Simulation summary

Crystal  Case  Theory  Remark  Reaction threshold energy from thermochemistry at 0 K [eV]
reaction SiHBr(g) + e⁻ → SiBr(g) + H⁻(g)  -  PBE0-D3(BJ)//ωB97X-D3(BJ)  not checked against measurements  2.34
the gas-phase dissociative ionization e⁻ + GaH2(NMe3) → GaH2⁺ + NMe3 + 2 e⁻  -  ωB97M-V//ωB97X-D3(BJ)  not checked against measurements  7.85
electron ionization of gaseous GaO(OH) with neutral loss of GaO to leave OH⁺ and 2 free electrons  -  PBE0-D3(BJ)//ωB97X-D3(BJ)  not checked against measurements  16.55
gas-phase dissociative ionization e⁻ + CHCl=CHCl → CHClCCl⁺ + H + 2 e⁻  parent molecule: (Z)-1,2-dichloroethylene  B2GP-PLYP-D3(BJ)//ωB97X-D3(BJ)  this method's mean absolute error is over its lab check's limit  13.22
the gas-phase ion-pair formation e⁻ + CuCl(CO) → Cu(CO)⁺ + Cl⁻ + e⁻  -  ωB97M-V//ωB97X-D3(BJ)  not checked against measurements  7.91
the gas-phase dissociative electron attachment e⁻ + OsOF4 → OsF4⁻ + O  -  r2SCAN-D4//ωB97X-D3(BJ)  not checked against measurements  1.38
gas-phase dissociative ionization e⁻ + MgH(NEtMe) → MgH⁺ + NEtMe + 2 e⁻  -  B2GP-PLYP-D3(BJ)//ωB97X-D3(BJ)  not checked against measurements  9.95
gas-phase ion-pair formation e⁻ + CuH(dmap) → CuH⁻ + dmap⁺ (rearranged) + e⁻  dmap: 1-dimethylamino-2-propoxo  B2GP-PLYP-D3(BJ)//ωB97X-D3(BJ)  not checked against measurements  6.60
the gas-phase dissociative ionization e⁻ + HfCl3(NSi2H6) → HfCl3⁺ + NSi2H6 + 2 e⁻  -  B2GP-PLYP-D3(BJ)//ωB97X-D3(BJ)  not checked against measurements  12.99
the gas-phase ion-pair formation e⁻ + PH2(OtBu) → PH(OtBu)⁺ + H⁻ + e⁻  -  B2GP-PLYP-D3(BJ)//ωB97X-D3(BJ)  not checked against measurements  9.96
the gas-phase dissociative ionization e⁻ + Hf(NH2)3 → Hf(NH2)2⁺ + NH2 + 2 e⁻  -  CCSD(T)//ωB97X-D3(BJ)  not checked against measurements  10.66
dissociative electron capture by gaseous CF3CH2OH to give OCH2CF3⁻ and atomic hydrogen  parent molecule: 2,2,2-trifluoroethanol  PBE0-D3(BJ)//ωB97X-D3(BJ)  not checked against measurements  1.98
gas-phase DEA channel CHF=CF + e⁻ → C2F2⁻ + H  parent molecule: 1,2-difluorovinyl radical  B2GP-PLYP-D3(BJ)//ωB97X-D3(BJ)  not checked against measurements  2.07
the gas-phase dissociative electron attachment e⁻ + In(allyl)3 → In(allyl)2⁻ + allyl  -  ωB97M-V//ωB97X-D3(BJ)  not checked against measurements  0.06
dissociative electron capture by gaseous HfCl4(PH3) to give HfCl3(PH3)⁻ and atomic chlorine  -  PBE0-D3(BJ)//ωB97X-D3(BJ)  not checked against measurements; a ground state's spin is unsure  3.84
electron ionization of gaseous CoI with loss of a neutral iodine atom to leave Co⁺ + 2e⁻  -  B2GP-PLYP-D3(BJ)//ωB97X-D3(BJ)  not checked against measurements; includes a large, rough spin-orbit shift  10.25
gas-phase dissociative ionization e⁻ + LaCl2(OMe) → LaCl(OMe) + Cl⁺ + 2 e⁻  -  B2GP-PLYP-D3(BJ)//ωB97X-D3(BJ)  not checked against measurements  18.15
gas-phase ion-pair formation e⁻ + IrMeF3 → IrMeF2⁺ + F⁻ + e⁻  -  ωB97M-V//ωB97X-D3(BJ)  not checked against measurements; a ground state's spin is unsure  9.24
the gas-phase dissociative electron attachment e⁻ + HfF4(CO) → HfF3(CO) + F⁻  -  PBE0-D3(BJ)//ωB97X-D3(BJ)  not checked against measurements  3.01
the gas-phase dissociative electron attachment e⁻ + GaCl(NH2) → Ga(NH2) + Cl⁻  -  CCSD(T)//ωB97X-D3(BJ)  not checked against measurements  -1.15
electron ionization of gaseous ZnH with loss of a neutral hydrogen atom to leave Zn⁺ + 2e⁻  -  PBE0-D3(BJ)//ωB97X-D3(BJ)  not checked against measurements  10.21
the gas-phase dissociative electron attachment e⁻ + Si(SiH3) → Si + SiH3⁻  -  ωB97M-V//ωB97X-D3(BJ)  not checked against measurements  1.09
gas-phase dissociative electron attachment e⁻ + ZnH(tBu) → Zn(tBu) + H⁻  -  B2GP-PLYP-D3(BJ)//ωB97X-D3(BJ)  not checked against measurements  2.57
gas-phase ion-pair formation e⁻ + InH3(NHMe2) → InH2(NHMe2)⁺ + H⁻ + e⁻  -  ωB97M-V//ωB97X-D3(BJ)  not checked against measurements  7.88